First-principles data

We ran rMS-RPBEl on Cd2SiO4 (I-42d) (on the lattice of Zn2SiO4) and found that its computed Eg (direct) is 2.016 eV.
We ran AM05 on Ca2Sr2BaTe5 (C2/m, monoclinic) and found that its direction-averaged hole mass mh (harmonic mean) is 0.333 m₀.
When InGa3P2Bi2 (P-4m2, tetragonal) is calculated with r2SCAN, the mean atomic volume is 27.0 Å³/atom.
When WMoBa6O12 (R-3, rhombohedral) is calculated with HSE06, the computed energy band gap is 4.00 eV.
We ran HSE06 on WNbGeC3 (P3m1, trigonal) (remark: without LO-TO splitting) and found that its highest optical phonon frequency at Γ is 699 cm-1.
We ran r2SCAN on PtBa2 (R-3m, rhombohedral) and found that its mean atomic volume is 46.0 Å³/atom.
We ran revPBE0 on InAlB2N4 (Pm) (-0.75% uniaxial strain along [001]) and found that its computed energy band gap is 4.32 eV.
When PdCu3 (R-3m, rhombohedral) is calculated with PBEsol, the computed energy band gap is 0.00 eV. In the lab, PdCu3 (Fm-3m) shows a band gap of 0 eV (a metal, no gap).